Calculated properties

At the r2SCAN+U on a learned potential's paths level, O migration by the vacancy mechanism in orthorhombic LaTiO3 [Pnma] (charge: -2, path: the easiest) shows a migration barrier of 1.31 eV.

According to RPA+ on HSE06's orbitals, Cl_i migration in zinc-blende aluminum arsenide (charge state +1) (remark: not checked against measurements) has a migration barrier (in all three dimensions) of 1.23 eV.